At the GGA-PBEsol level, interstitial B at the coincidence interface of C54 TiSi2(001) with bcc Ta(110) (one solute atom per 1.18 nm², matched at 6:15 surface cells, rotated by 10.7°, Ta strained by 1.6% and 0.2%, with a the shortest axis and c the longest) (remark: the same calculation in r2SCAN missed its lab check; an idealized interface, with no sites tried inside the Ta; the conductor would break within itself first) shows a ΔW_sep per solute atom (Rice-Wang), solute on the TiSi₂ fracture surface, negative for embrittlement of 0.52 eV. At the r²SCAN level, Co segregant at the N-terminated Rh(111)/TiN(111) coincidence interface (one solute atom per 1.00 nm², matched at 16:13 surface cells, rotated by 13.9°, TiN strained by -0.4% and -0.4%) (remark: this method missed its lab check; an idealized interface, with no sites tried inside the TiN; the host has moments that may be an artifact) shows a Rice-Wang change in work of separation per solute atom, solute on the Rh fracture surface (negative if embrittling) of 0.17 eV and a change in the Griffith work of interfacial separation due to the solute (solute on the Rh fracture surface) of 0.03 J/m^2. At the GGA-PBEsol level, phosphorus atom replacing aluminum at the Σ3 [1-10](112) symmetric tilt grain boundary in RhAl of CsCl type (one solute atom per 0.87 nm²) (remark: not checked against measurements) shows a Rice-Wang embrittlement energy per solute atom, signed negative for embrittlers and positive for cohesion enhancers, solute at its lowest-energy site on either fracture surface of -1.51 eV. According to GGA-PBEsol, Ni at the symmetric [1-210] tilt grain boundary with (10-11) boundary plane in hcp Ru (one solute atom per 0.66 nm²) (remark: only its sign in r2SCAN was checked against measurements) has a Rice-Wang embrittlement energy per solute atom, signed negative for embrittlers and positive for cohesion enhancers, solute at its lowest-energy site on either fracture surface of -0.21 eV. At the RPBE level, F at the Ir(111)/β-Si₃N₄(0001) coincidence interface (one solute atom per 1.60 nm², matched at 25:3 surface cells, rotated by 30°, Si3N4 strained by 3.2% and 3.2%) (remark: the same calculation in r2SCAN missed its lab check; an idealized interface, with no sites tried inside the Si3N4) shows a Rice-Wang change in work of separation per solute atom, solute on the Ir fracture surface (negative if embrittling) of -0.43 eV. At the GGA-PBEsol level, C solute atom at the [1-10]-axis Σ3 symmetric tilt CSL boundary on the (111) plane of bcc W (one solute atom per 0.70 nm²) (remark: only its sign in r2SCAN was checked against measurements) shows a Rice-Wang embrittlement energy per solute atom, signed negative for embrittlers and positive for cohesion enhancers, solute at its lowest-energy site on either fracture surface of 1.20 eV. According to GGA-PBEsol, S substituting for Ni at the metastable form of the coincidence interface of Si-terminated NiSi2(111) with N-terminated TiN(111) (one solute atom per 0.88 nm², matched at 7:12 surface cells, rotated by 10.9°, TiN strained by -2.8% and -2.8%) (remark: the same calculation in r2SCAN missed its lab check; an idealized interface, with no sites tried inside the TiN; the clean interface may be only metastable; the fracture surfaces are metastable; the conductor would break within itself first) has a ΔW_sep per solute atom (Rice-Wang), solute on the NiSi₂ fracture surface, negative for embrittlement of -1.76 eV. At the RPBE level, O segregant at the Ti-terminated Al(111)/TiN(111) coincidence interface (one solute atom per 0.90 nm², matched at 13:12 surface cells, rotated by 16.1°, TiN strained by -1.7% and -1.7%) (remark: the same calculation in r2SCAN missed its lab check; an idealized interface, with no sites tried inside the TiN; the fracture surfaces are metastable; the conductor would break within itself first) shows a Rice-Wang change in work of separation per solute atom, solute on the Al fracture surface (negative if embrittling) of -0.68 eV. According to GGA-PBEsol, Si solute atom at the [1-10]-axis Σ3 symmetric tilt CSL boundary on the (112) plane of bcc Mo (one solute atom per 0.73 nm²) (remark: only its sign in r2SCAN was checked against measurements) has a Rice-Wang embrittlement energy per solute atom, signed negative for embrittlers and positive for cohesion enhancers, solute at its lowest-energy site on either fracture surface of -1.16 eV. According to RPBE, Bi at the coincidence interface of Cu(111) with bcc Ta(110) (one solute atom per 0.78 nm², matched at 14:10 surface cells, rotated by 10.2°, Ta strained by 3.1% and -2.7%) (remark: the same calculation in r2SCAN missed its lab check; an idealized interface, with no sites tried inside the Ta; the conductor would break within itself first) has a Rice-Wang change in work of separation per solute atom, solute on the Ta fracture surface (negative if embrittling) of -2.39 eV. At the RPBE level, Cu at the coincidence interface of Al(111) with Al2-terminated α-Al2O3(0001) (one solute atom per 0.83 nm², matched at 3:1 surface cells, rotated by 30°, Al2O3 strained by 2.8% and 2.8%) (remark: the same calculation in r2SCAN missed its lab check; an idealized interface, with no sites tried inside the Al2O3; the interface's composition is only metastable; the fracture surfaces are metastable; the conductor would break within itself first) shows a ΔW_sep per solute atom (Rice-Wang), solute on the Al₂O₃ fracture surface, negative for embrittlement of 0.33 eV. At the r²SCAN level, interstitial N at the (101) twin boundary in C54 TiSi2 (one solute atom per 0.80 nm², with a the shortest axis and c the longest) (remark: not checked against measurements; the host has moments that may be an artifact) shows a Rice-Wang embrittlement energy per solute atom, signed negative for embrittlers and positive for cohesion enhancers, solute at its lowest-energy site on either fracture surface of -2.04 eV, a solute-induced change in work of separation, with the solute at its most stable site on either fracture surface of -0.41 J/m^2 and a fracture-surface segregation energy, lowest over the sites of both surfaces, relative to interstitial solute in bulk TiSi₂ (negative = attractive) of -2.50 eV.